Simulation summary

Compound & Symmetry & System & Functional & Remark & Result \\
\hline
alpha-Al2O3 & R-3c & C on Al's site next to Mg on Al's site, charge 0, atom: C with 3 O at 1.28 to 1.32 Å, part of the defect & HSE06 ΔSCF on r2SCAN geometries & such values missed their lab check & C 1s XPS chemical shift vs. C on the Al site (q = +1) -0.45 eV \\
α-cristobalite SiO$_2$(101) slab with single (Q3) silanols at a coverage of 4.9 nm⁻² & - & C atom (in C4H11HfO3; bonded to 2 H, O and C; one of 2 alike) of the adsorbed product of the step O-Hf(OEt)3* + H2O → O-Hf(OH)(OEt)2* + EtOH (earlier: Hf(OEt)4 monomer binds at O-H and loses OEt as EtOH), adsorption density 0.61 nm⁻² & HSE06 ΔSCF on r2SCAN+rVV10 geometries & not checked against measurements; the product may have lower forms & core-level C 1s binding-energy shift (relative to C bonded to 2 H, O and C in gaseous Hf(OEt)4) -0.05 eV \\